Simulation summary

| formula | space group | system | theory | remark | result |
|---|---|---|---|---|---|
| MgO (magnesium monoxide) | No. 225 | H interstitial complexed with F substituting for O, global-minimum configuration found for each charge state | HSE06 | not checked against measurements | change in formation energy at a hydrostatic volume change of -1.5% (charge 0) 176 meV; change in formation energy at a hydrostatic volume change of +1.5% (charge 0) -173 meV; change in formation energy at -2% biaxial strain in the (001) plane in the most favourable orientation (charge 0) 272 meV; change in formation energy at +2% biaxial strain in the (001) plane in the most favourable orientation (charge 0) -352 meV; change in formation energy at -1% strain under uniaxial stress along [110] in the most favourable orientation (charge 0) 39 meV; change in formation energy at +1% strain under uniaxial stress along [110] in the most favourable orientation (charge 0) -114 meV |
| pristine W(110) | - | reaction Hf(NMe2)4 → C8H23HfN4* + H* (by C-H scission; Hf(NMe2)4 = tetrakis(dimethylamido)hafnium) at a full inhibitor layer of benzotriazole (bound by benzotriazole → C6H5N3*; 2.0 per nm²), less one molecule per cell,, supercell area of 1.48 nm² | r2SCAN+rVV10 | not checked against measurements | transition-state energy (relative to the separated reactants) -1.99 eV; activation barrier (from the adsorbed state) 0.45 eV; shift of the transition-state energy by the inhibitor (inhibited less uninhibited surface, each at its best site) 1.62 eV; reaction energy (from the separated reactants to the adsorbed products) -3.20 eV |